First-principles data

LAK on r2SCAN geometries predicts that a Zn atom (bonded to 4 O; 3.53 Å from the defect) at an O vacancy holding one H (charge -1; as H on metal; the missing O was bonded to 2 Ga and 1 Zn; nearest metals Ga at 1.7 Å, Ga at 1.9 Å, Zn at 2.4 Å, Ga at 2.6 Å and Ga at 3.7 Å) in non-crystalline In–Ga–Zn oxide with [In]:[Ga]:[Zn] = 2:1:1 (remark: such values missed their lab check; a learned potential made the glass; the structure isn't a minimum in HSE06; metals trap two of the electrons, and in HSE06 such forms are almost never as stable as charge +1) has a ⁶⁷Zn NMR quadrupolar coupling parameter C_Q of 31.9 MHz.

HSE06 hybrid DFT gives P_{N} in wurtzite GaN (in its lowest form at each charge) (remark: not checked against measurements) an ε(+1/0) − E_VBM at ΔV/V = -1.5% (hydrostatic) of 0.210 eV, an ε(+1/0) − E_VBM at ΔV/V = +1.5% (hydrostatic) of 0.210 eV, an ε(+1/0) − E_VBM at -2% biaxial (001) strain of 0.233 eV, an ε(+1/0) − E_VBM at +2% biaxial (001) strain of 0.073 eV, an ε(+1/0) − E_VBM for the lowest-energy orientation under [100] uniaxial stress at -1% strain of 0.224 eV and an ε(+1/0) − E_VBM for the lowest-energy orientation under [100] uniaxial stress at +1% strain of 0.208 eV.

ωB97M-V/SMD//B3LYP-D4 with no outer waters gives [GaCl5]²⁻ dissolved in water (trigonal bipyramidal, singlet) an IAO charge on Ga of 0.67 e and an average Cl ligand charge (IAO) of -0.53 e.

transition-state theory on HSE06-D3(BJ)//r2SCAN+rVV10 predicts that the reaction C2H5O* + H2 → EtOH + H* at a full inhibitor layer of ethanol (bound by EtOH + OH* → C2H5O* + H2O; 3.4 per nm²) on amorphous SiO2 with 4.1 OH per nm² (1.45 nm² cell, gas at 10 Pa) (remark: r2SCAN+rVV10 missed its lab check on layers' densities and losses; one patch of a glass that a learned potential made; the saddle covers only part of the step; the slab has a lower form) has a log10 of the net rate per site in s⁻¹ at 150 °C, ignoring competing reactions of -23.2, a log10 of the net rate per site in s⁻¹ at 250 °C, ignoring competing reactions of -18.2, a log10 of the net rate per site in s⁻¹ at 350 °C, ignoring competing reactions of -14.8 and a log10 of the net rate per site in s⁻¹ at 450 °C, ignoring competing reactions of -12.4.

r2SCAN meta-GGA predicts that vacancy-assisted diffusion of substitutional Au on Cu sites in Cu (space group #225) (path: the lowest for long-range travel) (remark: a rival form or path lies close; the same calculation in PBEsol missed its lab check) has a ΔVm (> 0 if the migration barrier rises under compression) of 1.0 Å3, a biaxial strain sensitivity of the activation energy for migration, (111) plane, tension positive, signed minimum over orientations of -35 meV/%, a highest slope of migration energy vs. tensile biaxial strain in the (111) plane among hop orientations of 8 meV/%, a min. dE_m/dε over orientations (uniaxial stress ∥ [100], tensile ε > 0) of -63 meV/% and a maximum strain derivative of the migration barrier over orientations, uniaxial stress along [100] (tensile strain positive) of 29 meV/%.

DD-PBE0 on HSE06 geometries gives the Ge_{Si}–Fe_{i} center in diamond cubic Si (charge +1, spin 3/2, about Cs symmetry, nucleus: Si with 4 Si at 2.33 to 2.35 Å, 4.8 Å from the atom with the most spin) (remark: the isotropic part lacks core polarization) a Si-29 contact hyperfine constant of -4.91 MHz and an anisotropic part b of the silicon-29 hyperfine interaction (where A∥ = a + 2b) of -1.69 MHz.

r2SCAN on HSE06 geometries predicts that Na_{Hf} in monoclinic HfO2 (charge -2, spin 1/2, about C1 symmetry, nucleus: Hf with 7 O at 1.98 to 2.28 Å, 4.68 Å from the atom with the most spin) (remark: this charge is never the stable one) has a ∫(ρ↑ − ρ↓) dV over the atom's Voronoi cell of 0.001 electrons.

r2SCAN ΔSCF on r2SCAN+rVV10 geometries gives a Si atom (in H8NSi3; bonded to 2 H and N, and to O of the surface) of reacted trisilylamine (split into H8NSi3 (on O) and H (on Ga)) on am-InGaZnO4 with a surface OH concentration of 6.9 per nm² (coverage 0.86 per nm²) (remark: its lab check passed, but had no case like this; one small patch, and a learned potential made the glass; the surface is metastable, as it has a lower form; other products may be lower) a Si 2p3/2 BE (vs. E_vac of the adsorbate-free surface, one-point calibration to experiment) of 106.22 eV.

Measurements on Zn (hcp, P63/mmc) find a cohesive energy of 1.35 eV per atom (0 K). RPBE predicts that Zn (space group #194) has an atomisation energy per atom of 0.74 eV per atom.

HSE06-D3(BJ)//r2SCAN+rVV10 gives the reaction O-H* + Hf(OMe)4 → O-Hf(OMe)3* + MeOH (first ligand exchange) on hydroxylated α-Al2O3(0001), with 15.3 bridging OH per nm² (1.37 nm² cell) (remark: not checked against measurements) an energy of adsorption before reaction, with negative values for bound states of -2.01 eV, a reaction energy ΔE, separated reactants → separated products of -1.70 eV, a reaction energy at the most stable site found, from separated reactants to separated products of -1.76 eV, an energy of reaction from isolated reactants to adsorbed products, before any product desorbs of -2.33 eV and a desorption energy of the volatile product of 0.64 eV.

transition-state theory on CCSD(T)//PBE0-D3(BJ) predicts that the gas-phase reaction Ti(NMe2)3(OMe) → TiH(NMe2)3 + HCHO (remark: not checked against measurements; the saddle lies below the separated products) has a base-10 logarithm of the high-pressure limiting rate constant (in s⁻¹) at 200 °C of -15.1, a base-10 logarithm of the high-pressure limiting rate constant (in s⁻¹) at 300 °C of -10.3 and a base-10 logarithm of the high-pressure limiting rate constant (in s⁻¹) at 400 °C of -6.8.

B2GP-PLYP-D3(BJ)//ωB97X-D3(BJ) gives electron attachment to an isolated SiCl2(OSiH3) molecule with dissociation into neutral SiCl2 and the SiH3O⁻ anion (remark: not checked against measurements) a thermodynamic threshold (T = 0 K) of 0.71 eV.

r2SCAN meta-GGA gives a Zn atom (bonded to 4 O; 3.22 Å from the defect) at interstitial H (charge -1; as H on metal; nearest metals Zn at 1.7 Å, In at 1.9 Å, Zn at 2.5 Å, Zn at 3.2 Å and In at 3.3 Å) in amorphous indium-zinc oxide (1:1 In:Zn) (remark: not checked against measurements; a learned potential made the glass; usually not the lowest form at this charge; without the cell's charged background, about 0.2 eV higher per unit of positive charge; with the core hole its sign may differ) a Zn 1s XPS binding energy shift (initial-state approximation) referenced to the mean of all Zn sites in the defect-free film of -0.04 eV and a Zn 1s binding energy shift without final-state effects, relative to the same atom in the absence of the defect of 0.06 eV.

r2SCAN ΔSCF on r2SCAN+rVV10 geometries gives a B atom (bonded to 4 H and B; 2.5 Å above the adsorbate-free surface's top heavy atom) of intact adsorbed B2H6 on Mo(110), with half a layer of O in threefold hollows (2×1) (coverage 0.89 per nm²) (remark: its lab check passed, but had no case like this; at best metastable, as a reacted form is lower) a B 1s binding energy (referenced to the Fermi level, calibrated to one measured line) of 189.88 eV.

RPBE ΔSCF on r2SCAN+rVV10 geometries gives an N atom (bonded to 2 C and Hf, and to Ru of the surface; one of 3 alike) of intact adsorbed Hf(NEtMe)4 on clean Ru(0001) surface (coverage 0.63 per nm²) (remark: its lab check passed, but had no case like this) a N 1s binding energy (referenced to the Fermi level, calibrated to one measured line) of 398.63 eV.

HSE06 hybrid DFT predicts that LaIrGe3 (space group #107) (r2SCAN structure) has a mean Fermi velocity vF of 7.35 ×10⁵ m/s.

transition-state theory on r2SCAN+rVV10 gives the reaction [C6H6N]* + MoCl5 → Cl* + [C6H6N]MoCl4 at a full inhibitor layer of aniline (bound by aniline → C6H6N* + ½ H2; 4.3 per nm²) on bare NiAl(110) (0.92 nm² cell, gas at 10 Pa) (remark: not checked against measurements; other bonds change too; with estimated vibrations) an Arrhenius activation energy for desorption of the gaseous product at 400 °C of 1.23 eV, a log10 of the prefactor of desorption of the gaseous product in s⁻¹ at 400 °C of 19.0 and a decadic logarithm of the rate constant for release of the gaseous product from the surface in s⁻¹ at 400 °C of 9.8.

ωB97X-D3(BJ) gives gaseous GaH(OH) (name: hydrido(hydroxo)gallium) an E_ZPE of 0.506 eV.

r2SCAN-D4//ωB97X-D3(BJ) predicts that the removal of one chlorine atom from an isolated GeCl2 molecule to leave GeCl (remark: not checked against measurements) has a bond cleavage energy at 0 K of 4.12 eV.

ωB97M-V//ωB97X-D3(BJ) gives the gas-phase dissociation nPrOH → CH3CH2CHOH + H (parent molecule: 1-propanol) (remark: not checked against measurements) a bond cleavage energy at 0 K of 4.00 eV.

PBE0-D3(BJ)//ωB97X-D3(BJ) predicts that an intermediate complex in the ligand exchange Al(CH3)3 + BH3 → AlH(CH3)2 + BH2CH3 in the gas phase (singlet, with both the old and the new bonds) (remark: not checked against measurements) has a H(298 K) − ΣH(free reactants, 298 K) of -152.3 kJ mol⁻¹.

r2SCAN+rVV10 predicts that SiH4 adsorbed on bare monoclinic WO3(001) (coverage 0.92 per nm², intact) (remark: at best metastable, as a reacted form is lower in r2SCAN+rVV10) has a deformation energy of the surface of 0.05 eV, an adsorbate deformation energy of 0.03 eV, an interaction energy between the deformed adsorbate and the deformed surface of -0.57 eV, an adsorption energy contribution from nonlocal vdW correlation of -0.21 eV, an adsorption ΔZPE of 0.06 eV and a highest harmonic ν̃ of the adsorbate of 2282 cm⁻¹.

ωB97M-V/SMD//B3LYP-D4 with no outer waters predicts that the aqueous conversion of [Pb(H2PO4)(H2O)4]⁺ (roughly square pyramidal, singlet, ligand bound by 1 phosphoryl O, protonated at phosphoryl O ×2) to [Pb(H2PO4)(H2O)5]⁺ (pentagonal pyramidal, singlet, ligand bound by 1 phosphoryl O, protonated at phosphoryl O ×2) (balanced by liquid water; ligand, in any protonation state: phosphate) (remark: not checked against measurements) has a Gibbs energy change under standard-state conditions at 25 °C of 6.2 kJ mol⁻¹.

r2SCAN+rVV10 predicts that t-phase ZrO2 (P42/nmc) doped with 3.12% Ta (cation-site basis) and 1.56% N (anion-site basis) (stress-free, one quasi-random Zr31TaO63N cell) (remark: not checked against measurements) has a one third of the trace of the optical dielectric tensor of 5.17.